First-principles data

At the PBEsol on HSE06 geometries level, Cd at a substitutional site in Si (silicon) (charge 0, spin 1, about C3v symmetry, nucleus: Si with 3 Si at 2.33 Å and 1 Cd at 2.47 Å, 4.18 Å from the atom with the most spin) (remark: the ground state is unsure; rough, as it's sensitive to the k-mesh; the isotropic part lacks core polarization) shows a ²⁹Si Fermi contact term of 5.93 MHz and an anisotropic part b of the silicon-29 hyperfine interaction (where A∥ = a + 2b) of 0.77 MHz.